cubic TaMnCoAl [F4̄3m, #216], (110) biaxial strain, ε = +0.8% / hybrid DFT (HSE06) / volume: 12.9 Å³ per atom
orthorhombic HgZn₄S₃Se₂ [Imm2, #44] / HSEsol+SOC / calculated band gap: 1.68 eV
NiPt2PdSi4 [Pm] / DFT (r2SCAN) / energy of formation: -0.60 eV per atom
PdB [I41/amd], on the lattice of CoB / DFT-PBEsol / elastic constant C33: 1200 GPa / elastic constant C44: 220.0 GPa / Poisson's ratio (Hill average): 0.390 / longitudinal speed of sound in a polycrystal: 9.162 km/s / transverse speed of sound in a polycrystal: 3.895 km/s / elastic Debye temperature: 666.8 K
Hf4N [Cmce], at 7.5 GPa / DFT-PBEsol / density of states within about 0.2 eV of the Fermi level: 0.624 states/eV per atom
K2Zr2O5 [C2/m] / TPSS / energy of formation: -2.80 eV per atom
monoclinic Ti₂NiAs [P2₁/m, #11] / DFT (r2SCAN) / volume: 14.9 Å³ per atom
CdSbP [R3m] / DFT-PBEsol (remark: without LO-TO splitting) / top optical phonon: 249 cm⁻¹
tetragonal Fe₆RuGe [P4/mmm, #123] / PET-OMat-S (machine-learned potential) / elastic constant C44: 112.3 GPa / Poisson's ratio (Hill average): 0.266 / longitudinal speed of sound in a polycrystal: 5.012 km/s / transverse speed of sound in a polycrystal: 2.831 km/s / elastic Debye temperature: 409.3 K
orthorhombic HfFeGa₂ [Cmcm, #63] / DFT (r2SCAN) / density: 10.02 g/cm³ / mean distance to the nearest neighbour: 2.497 Å / lattice constant a: 4.214 Å / lattice constant b: 9.655 Å / lattice constant c: 6.089 Å / mean distance from the Fe site to its 9 nearest neighbours: 2.636 Å
AgLuTe2 [R-3m] / DFT (r2SCAN) / mean electron mass: 0.28 electron masses
monoclinic CaLa₂Ni₄Ga₂ [C2/m, #12] / DFT (r2SCAN) / density of states within about 0.2 eV of the Fermi level: 0.595 states/eV per atom
Ni2GeO4 [Fd-3m] / hybrid DFT (HSE06) / volume: 10.0 Å³ per atom
rhombohedral CdInAsTe [R3m, #160] / DFT (LDA) / volume: 29.8 Å³ per atom
tetragonal CsFe₂As₂ [I4/mmm, #139] / PET-OMat-S (machine-learned potential) / shear modulus (Hill average): 20.95 GPa / Young's modulus (Hill average): 51.65 GPa / elastic constant C11: 58.28 GPa / elastic constant C12: 6.23 GPa / elastic constant C13: 28.32 GPa / elastic constant C33: 51.76 GPa
tetragonal TaMoCo [I4mm, #107] / EAM (force field) (remark: doubtful: it relaxed to a cell whose proportions differ from the given one's by over 8%) / shear modulus (Hill average): 62.80 GPa / Young's modulus (Hill average): 167.8 GPa / Poisson's ratio (Hill average): 0.336